Calculated properties

When La<sub>3</sub>Mn<sub>4</sub>Sn<sub>4</sub> (Immm) is calculated with HSE06 hybrid DFT (remark: not the ground state), the density of states within about 0.4 eV of the Fermi level is 0.470 states/eV per atom, the spin polarisation near the Fermi level is -58.78 % and the largest spin moment on one atom is 4.415 μB.